| Formula | Space group | Functional | Formation enthalpy [eV atom⁻¹] |
|---|---|---|---|
| RuSn4 | P3_121, #152 | DFT-PBEsol | -0.17 |